With HISS, we obtain for the H-F pair (H_i–F_O) in α-aluminium oxide (total spin moment of 1 μB in the +1 charge state and 0 μB in the 0 charge state) (remark: one charge is never the lowest (negative U); one vibration describes it poorly; such values missed their lab check) a Huang Rhys factor (charge +1, from the geometry of charge 0) of 69, an effective phonon energy (charge +1, along the +1/0 configuration coordinate) of 44 meV, a Huang Rhys factor (charge 0, from the geometry of charge +1) of 51, an effective phonon energy (charge 0, along the +1/0 configuration coordinate) of 53 meV, an emission width at 0 K (electron capture at charge +1) of 0.66 eV and an emission width at 0 K (hole capture at charge 0) of 0.79 eV.

Calculations on a Ni-on-Zr substitution (Ni_Zr) in monoclinic zirconium oxide in P21/c (total spin moment of 2 μB in the -2 charge state and 1 μB in the -3 charge state) with HISS (remark: one vibration describes it poorly; such values missed their lab check) yield a Huang Rhys factor (charge -2, from the geometry of charge -3) of 54, an effective phonon energy (charge -2, along the -2/-3 configuration coordinate) of 25 meV and an effective phonon energy (charge -3, along the -2/-3 configuration coordinate) of 18 meV.

Calculations on F on O's site in alpha-quartz GeO2 in P3121 (net spin 0 μB at charge +1 and 1 μB at charge 0) with HISS (remark: one charge is never the lowest (negative U); one vibration describes it poorly; from an extrapolated curve; such values missed their lab check) yield a Huang Rhys factor (charge 0, from the geometry of charge +1) of 89.

With DD-r2SCAN, we obtain for an Al-on-C substitution (Al_C) in 4H-carborundum (at a cubic (k) C lattice site, total spin moment 1 μB in the +4 charge state and 2 μB in the +3 charge state) (remark: it has rearranged away from the named sites; the spin is unsure; one vibration describes it poorly; such values missed their lab check) a Huang Rhys factor (charge +4, from the geometry of charge +3) of 23, an effective phonon energy (charge +4, along the +4/+3 configuration coordinate) of 33 meV, a Huang Rhys factor (charge +3, from the geometry of charge +4) of 30, an effective phonon energy (charge +3, along the +4/+3 configuration coordinate) of 33 meV and an emission width at 0 K (electron capture at charge +4) of 0.26 eV.